{"compound": "InGaZnO4 glass", "system": "reaction Ga-O + CH3OH → Ga-OCH3 + H-O of one molecule with one Ga-O bond, at one 1.91 Å bond picked for a low transition state, with the attacked Ga bonded to 5 O, and the leaving O to 2 Ga and 1 In at angles of 104° and 105° to the bond, before the molecule comes", "method": "r2SCAN+rVV10", "remark": "a learned potential made the glass", "attacked-Ga Bader charge [e]": 1.94, "partial charge (Bader) on the leaving O [e]": -1.28}